Formula	Symmetry	Method	Result
Zr<sub>4</sub>SnS<sub>8</sub>	R-3m, no. 166	r2SCAN	shear modulus G 30.2 GPa; modulus of elasticity in tension 73.4 GPa; ν 0.21; volumetric mass density 3.91 g cm⁻³; bulk modulus B 38.7 GPa; A^U 1.5
Mg2VWO6	P1	r²SCAN+U	V-projected spin moment magnitude from a calculation with spin-orbit coupling 1.54 μB; W-projected spin moment magnitude from a calculation with spin-orbit coupling 0.42 μB; net spin magnetisation including spin-orbit coupling 2.97 μB per formula unit
Ta<sub>5</sub>Mo<sub>2</sub>	C2/m, no. 12	r2SCAN	bare Drude plasma energy 6.27 eV; lowest principal unscreened plasma frequency 5.37 eV; lowest volume plasmon energy E<sub>p</sub> 22.91 eV; plasmonic quality factor −ε<sub>1</sub>/ε<sub>2</sub> at 633 nm 0.02; solar absorptivity of the opaque material 35 %; visible transmittance T<sub>vis</sub> at a film thickness of 10 nm 22 %
Sr2PtCu3Sn4	P-4m2	r2SCAN	volume-normalized absorption cross section of a small nanosphere in water (400–700 nm) 25 μm²/μm³; volume-normalized absorption cross section of a small nanosphere in water (700–1350 nm) 5.1 μm²/μm³
HfPd	Cmcm, no. 63	r2SCAN	plasma frequency 3.61 eV; √⟨v_F²⟩ 4.03 ×10⁵ m/s; bulk resistivity × electron mean free path 16.8 ×10⁻¹⁶ Ω m²; minimum plasma energy ħω_p 3.45 eV; highest plasma frequency ω<sub>p</sub> in any direction 3.84 eV; product of bulk resistivity and mean free path (ρ<sub>0λ</sub>) along the optimal axis 14.9 ×10⁻¹⁶ Ω m²
Mg<sub>2</sub>NiIn<sub>2</sub>	I4<sub>1</sub>/amd, no. 141	r2SCAN	partial DOS of Ni 3d states at E<sub>F</sub> per eV and Ni atom 0.50; partial DOS of In 5s states at E<sub>F</sub> per eV and In atom 0.099; partial DOS of In 5p states at E<sub>F</sub> per eV and In atom 0.56
TiV<sub>3</sub>O<sub>8</sub>	Cc, no. 9	r²SCAN+U	Ti 3d orbital occupancy per atom 1.9; occupied Ti 3d band centre relative to the VBM -4.82 eV; V 3d orbital occupancy per atom 2.9; occupied V 3d band centre relative to the VBM -4.10 eV; O 2p orbital occupancy per atom 4.9; occupied O 2p band centre relative to the VBM -4.43 eV
MgCoRhAl	F-43m, no. 216	r2SCAN	average Bader volume of Mg 4.8 Å^3; average Bader volume of Co 17.0 Å^3; average Bader volume of Rh 24.7 Å^3; average Bader volume of Al 7.0 Å^3
nickel diselenide	P-3m1, no. 164	r²SCAN+rVV10	average Bader volume of Ni 10.4 Å^3; average Bader volume of Se 21.8 Å^3
Ca<sub>8</sub>Fe<sub>5</sub>Al<sub>3</sub>O<sub>20</sub>	P1, no. 1	r²SCAN+U	mean Bader charge on calcium atoms 1.58 e; mean Bader charge on iron atoms 1.78 e; mean Bader charge on aluminum atoms 2.59 e; mean Bader charge on oxygen atoms -1.47 e
Cs<sub>4</sub>(SH)<sub>2</sub>Se	I4/mmm, no. 139	r²SCAN+rVV10	energy offset between the first and second valence bands 0.08 eV
La<sub>2</sub>ScIn	P2<sub>1</sub>/m, no. 11	r2SCAN	maximum integrated spin magnetization within an atomic sphere 0.33 μB